Q: What does DFT (r2SCAN) give for phosphorus occupying an indium lattice site near the interface of Al2O3 on In-terminated InP(001) (8.6 Å into the InP from interface 2, the lower cation-terminated (001) face of InP against Al2O3, at a site bonded to 4 P) (remark: one site in one model; shallow levels aren't counted; a stable charge may be missing)?
A: The stable charge state at the VBM of InP is 2 e and the stable charge q at the InP conduction-band edge Fermi level position is 0.00 e.